{"compound": "O dangling bond (back-bonded to two Hf atoms) with added H near the amorphous HfO2/monolayer WSe2 interface", "system": "1.1 Å into the amorphous HfO2 from interface 1", "method": "HSE06+D3(BJ)", "remark": "one site in one model; shallow levels aren't counted; a lower structure may be missing", "q (stable for all EF in the 1L-WSe2 gap) [e]": 0.00}
{"compound": "an O dangling bond (backed by two Al) with added H near the interface of amorphous Al2O3 on monolayer WSe2", "system": "1.5 Å into the amorphous Al2O3 from interface 1", "method": "r2SCAN+rVV10", "remark": "one site in one model; shallow levels aren't counted; a lower structure may be missing", "q (stable for all EF in the 1L-WSe2 gap) [e]": 0.00}